compound; system; functional; remark; result
a-SiO₂ (4.1 OH/nm²); gain peak (mostly the O-H stretch of weakly hydrogen-bonded OH bonded to Si) in the infrared difference spectrum (after less before, reacting groups only, field normal to the surface, 20 cm-1 line width) of the step O-H* + SiMe3Cl → O-SiMe3* + HCl, cell area 1.5 nm²; r²SCAN+rVV10; "such values missed their lab check in r2SCAN+rVV10; one small patch, and a learned potential made the glass; the product may have lower forms"; harmonic wavenumber 3780 cm-1
gaseous PO2H⁻; doublet, anion of: hydridodioxophosphorus; ωB97X-D3(BJ); -; "harmonic wavenumber (mode 1 of 6 in ascending order) 438 cm-1; harmonic wavenumber (mode 2 of 6 in ascending order) 794 cm-1; harmonic wavenumber (mode 3 of 6 in ascending order) 941 cm-1; harmonic wavenumber (mode 4 of 6 in ascending order) 1050 cm-1; harmonic wavenumber (mode 5 of 6 in ascending order) 1236 cm-1; harmonic wavenumber (mode 6 of 6 in ascending order) 2068 cm-1"
bare ruthenium (0001) substrate; "band of the Ru-B stretch of B bonded to two Cl and three Ru (mixed with the skeletal bend at B bonded to two Cl and three Ru; one mode per cell) at the reacting site after the step BCl3 → BCl2* + Cl*, cell area 1.0 nm²"; PBEsol; "such values missed their lab check in r2SCAN+rVV10; the product may have lower forms"; harmonic wavenumber 420 cm-1
a-Al₂O₃ (7.2 OH/nm²); "band of the rock of CH3 bonded to Si (mixed with the antisymmetric Si-C stretch of CH3 bonded to Si; the lower in wavenumber of 2 such; 2 modes per cell) at the reacting site after the step O-H* + SiMe3(NMe2) → O-SiMe3* + HNMe2, cell area 1.1 nm²"; r²SCAN+rVV10; "such values missed their lab check in r2SCAN+rVV10; one small patch, and a learned potential made the glass; the product may have lower forms"; "harmonic wavenumber (intensity-weighted mean) 754 cm-1; harmonic wavenumber with D in place of H 613 cm-1"